crystal & functional & log10 of the exposure that coats the hole, in Pa·s & log10 of the slower surface's coated share \\
\hline
Me2BSMe at 450 °C & B3LYP-D3(BJ) saddle energies with OrbMol vibrations in transition-state theory and a hole-coating simulation & 5.58 & -0.13 \\